Calculated properties

[RPA, on RPBE's structures] TaNi2Al5(1 1 4) surface (I4/mmm, no. 139): adsorption energy of CO in the RPA = -1.45 eV